Calculated properties

DFT (r2SCAN) predicts that Ti3Al5 (space group Pmmm) (+3% biaxial strain in the (001) plane, other dimensions held) has a mean distance to the nearest neighbour of 2.792 Å, a shortest distance from Ti to its first shell of neighbours of 2.765 Å and a longest distance from Ti to its first shell of neighbours of 2.975 Å.

DFT-PBEsol gives Ni3In2PBr (space group R3m) (+2% biaxial strain in the (0001) plane, other dimensions held) a mean distance to the nearest neighbour of 2.339 Å, a shortest distance from Br to its first shell of neighbours of 2.359 Å and a longest distance from Br to its first shell of neighbours of 2.359 Å.

DFT-PBEsol predicts that Mn3NCl3 (space group Pm-3m) (on the lattice of Mg3NCl3) has a mean distance to the nearest neighbour of 2.436 Å and a mean distance from the Mn site to its 6 nearest neighbours of 2.436 Å.

DFT-PBEsol gives a sheet of Bi3SbTe6 (+2% biaxial strain in its plane) a mean distance to the nearest neighbour of 3.059 Å, a height between the outermost atoms of 7.328 Å, a shortest distance from Sb to its first shell of neighbours of 2.964 Å and a longest distance from Sb to its first shell of neighbours of 3.209 Å.